At the r2SCAN+U+rVV10 level, TiGeO₃ (R3̄) shows a G-modulus of 29 GPa and a Young's modulus of 73 GPa.
According to r2SCAN, MoYCaLiO₆ (Pc) has a G-modulus of 59 GPa and a Young's modulus of 150 GPa.
At the r2SCAN level, alpha′-CoFe shows a G-modulus of 118 GPa and a Young's modulus of 297 GPa.
According to r2SCAN, Tc₂Pb₅O₁₂ (C2/c) has a G-modulus of 6 GPa and a Young's modulus of 16 GPa.